Simulation summary

Formula & Symmetry & System & Functional & Remark & Result \\
\hline
aqueous hydrolysis of the Si–O bond in the Hf silicate model cluster Si(OH)3-OHf(OH)3 with the assistance of H3PO4 & - & 3 further explicit waters, etchant at 1 mol/L, associative path & ωB97M-V/SMD//B3LYP-D4 & this method missed its lab check; includes the metal's uptake of water; the metal may hold too few waters; forms with a further bridge, which can be much lower, were left out & electronic energy of the first transition state relative to the separated reactants (Si-O forms and 2 H transfers) -84.3 kJ/mol; electronic energy of the intermediate relative to the separated reactants (adduct) -106.2 kJ/mol; electronic energy of the second transition state relative to the separated reactants (Si-O breaks) -94.1 kJ/mol \\
a-Ga2O3 & - & Ga atom (bonded to 4 O; 2.25 Å from the defect) at interstitial H (charge -1; as a hydroxyl; nearest metals Ga at 2.3 Å, Ga at 2.5 Å, Ga at 2.7 Å, Ga at 2.8 Å and Ga at 3.0 Å) & HSE06 on r2SCAN geometries & such values missed their lab check; a learned potential made the glass; metals trap two of the electrons; includes a lasting rearrangement of the glass & quadrupole coupling C_Q of ⁷¹Ga -25.4 MHz \\
ZrSi2 & Cmcm & C49 structure, axes c < a < b, in shear on (100) along [001], other stresses relaxed & r2SCAN & past the first instability in r2SCAN & stiffness of the softest long-wavelength acoustic wave (at 14% shear strain) 41.5 GPa; stiffness of the softest long-wavelength acoustic wave (at 21% shear strain) 13.6 GPa \\
(0001)-oriented β-Si3N4 covered by OH and NH species at respective areal densities of 6.0 and 6.0 per nm² & - & etch step (*N)2(*NH)Si(OH) + HF(g) + H2O(g) → (*N)(*NH)SiF(OH) + *NH + H2O(g) (HF breaking the Si-N back bond (to *N), with H2O as the proton's relay), 1.50 nm² cell & rev-vdW-DF2//r2SCAN+rVV10 & not checked against measurements; the surface is metastable, as it has a lower form & co-adsorption energy of both molecules before reaction (negative if bound) -1.18 eV; reaction energy (from the separated reactants to the separated products) 0.07 eV; reaction energy (from the separated reactants to the separated products, at the best site found) -0.20 eV; reaction energy (from the separated reactants to the adsorbed products, before desorption) -0.42 eV \\
clean rutile SnO2(110) slab & - & ordered monolayer of the phosphonic acid C10H6F17O3P (R-PO(OH)2 → RPO3H* + H*, R = 1H,1H,2H,2H-perfluorodecyl, H* on a surface anion), 2.33 molecules per nm², 1 per cell & rev-vdW-DF2 & sensitive to the slab's thickness; protons moved, so the layer isn't quite the equation's product & number of gauche bonds in the tails 0 per cell; mean number of bonds to the surface 2 per molecule; mean bond length from the molecule's O to the surface's Sn 2.08 Å \\
zinc-blende GaP & F-43m & Mg on Ga's site next to O on P's site, charge -1, spin 1/2, about Cs symmetry, nucleus: Ga with 3 P at 2.36 to 2.38 Å, with the most spin & PBEsol on HSE06 geometries & the isotropic part lacks core polarization & isotropic ⁶⁹Ga hyperfine coupling a 1508 MHz; axial ⁶⁹Ga hyperfine coupling b (A∥ = a + 2b) 71.3 MHz \\
the reaction (Cp)* + O* → cyclo[CCHCHCHCH]* + OH* on Ir(100) & - & - & harmonic transition-state theory on rev-vdW-DF2 & this method missed its lab check on barriers & log10 of the forward rate constant in s⁻¹ (200 °C, per site at unit coverages) 1.6; log10 of the forward rate constant in s⁻¹ (300 °C, per site at unit coverages) 3.5; log10 of the forward rate constant in s⁻¹ (400 °C, per site at unit coverages) 4.8; log10 of the backward rate constant in s⁻¹ (300 °C, per site at unit coverages) 8.2 \\
reaction Al(CH3CH(CH2)CH3)3* → Al(CH3CH(CH2)CH3)2* + CH3CH(CH2)CH3* on Al/Sc-terminated Al3Sc(111) precovered with 2.0 (MeCp) per nm² & - & 2.03 nm² cell & RPBE//rev-vdW-DF2 & the surface itself rearranges; the reactant is unbound in this method, so this means little & activation barrier from the adsorbed reactant 0.39 eV \\
the reaction Al(CH3CH(CH2)CH3)2(Cp)* → Al(CH3CH(CH2)CH3)(Cp)* + CH3CH(CH2)CH3* on Al/Cu-terminated η2-CuAl(001) (axes b < c < a) & - & - & harmonic transition-state theory on rev-vdW-DF2 & this method missed its lab check on barriers & log10 of the backward rate constant in s⁻¹ (300 °C, per site at unit coverages) 8.6; log10 of the reaction probability per collision from the gas (300 °C) 0.0 \\
1.4×10²¹ cm⁻³ Be-doped GaAlAs2 (P-4m2 host, Ga-site dopant fraction 12.5%) & - & ordered alloy, periodic array of neutral dopants, at the undoped r2SCAN lattice, no spin-orbit coupling & LAK on r2SCAN geometries & not checked against measurements & Fermi level below the valence band edge (undoped host with as many holes in jellium) 0.284 eV \\
wurtzite AlN & P63mc & Ca on Al's site next to interstitial H, net spin 1 μB at charge -1 and 0 μB at charge -2 & HSE06 + one-dimensional multiphonon theory & one charge is never the lowest (negative U); the pair isn't bound at some charges; from an extrapolated curve; other routes probably dominate; depends on where the coupling is taken; such values missed their lab check badly, and real capture can be far faster & direct multiphonon capture cross-section at 300 K (hole capture at charge -2) 2.4e-20 cm²; direct multiphonon capture cross-section at 150 K (hole capture at charge -2) 2.6e-20 cm²; direct multiphonon capture cross-section at 450 K (hole capture at charge -2) 4.7e-20 cm²; direct multiphonon capture coefficient at 300 K (hole capture at charge -2) 2.2e-13 cm³/s; activation energy of the capture cross-section near 300 K (hole capture at charge -2) 0.02 eV \\
clean Cu2O(111) & - & surface Cu atom (bonded to H and O, and to Si of the adsorbate; 0.6 Å below the adsorbate-free surface's top heavy atom; one of 2 alike) beside reacted Si2H6 (split into SiH3 (on Cu and O) and SiH3 (on Cu)), coverage 0.81 per nm² & r2SCAN ΔSCF on r2SCAN+rVV10 geometries & its lab check passed, but had no case like this; another termination may be more stable; the surface is metastable, as it has a lower form; includes a rearrangement of the slab; its calibration, in a metal, may not carry over; other products may be lower; less sure for a transition metal in a compound & core-level Cu 2p3/2 binding energy (from the vacuum level of the adsorbate-free surface, calibrated to one measured line) 938.29 eV \\
hydroxylated monoclinic HfO2(-111), with 2.3 terminal OH and 2.3 bridging OH per nm² & - & reaction O-H* + GaMe3 → O-GaMe2* + CH4 (first ligand exchange), 1.31 nm² cell & r2SCAN+rVV10 & other bonds change too; charges from the smooth valence density & Bader charge of the reacting H atom at the transition state 0.49 e; Bader charge of the reacting Ga atom at the transition state 1.43 e; Bader charge of the reacting C atom at the transition state -0.45 e \\
gas-phase abstraction Rh(EtCp)(cod) + CH3 → Rh(cyclo[CH2CH2CHCHCH2CHCHCH])(EtCp) + CH4 & - & cod: 1,5-cyclooctadiene & transition-state theory with Eckart tunneling on ωB97M-V//ωB97X-D3(BJ) & not checked against measurements & log10 of the rate constant in cm³ molecule⁻¹ s⁻¹ (100 °C, high-pressure limit) -17.7; log10 of the rate constant in cm³ molecule⁻¹ s⁻¹ (200 °C, high-pressure limit) -16.9; log10 of the rate constant in cm³ molecule⁻¹ s⁻¹ (300 °C, high-pressure limit) -16.2; log10 of the rate constant in cm³ molecule⁻¹ s⁻¹ (400 °C, high-pressure limit) -15.8 \\
Al2SbAs & P-4m2 & chromium interstitial, an ordered alloy & DD-RSH-CAM & a lower state may be missing; a further charge may be stable; this method missed its lab check & lowest stable charge 0.00 e \\
magnesium- and titanium-codoped wurtzite GaN, with 8.33% and 8.33% of cation sites occupied, respectively & - & (0001) film at 0% biaxial strain, one quasi-random Ga40Mg4Ti4N48 cell, lowest unconstrained path found for polarization reversal in 48 formula units & LDA & not checked against measurements & switching barrier 103.3 meV per formula unit \\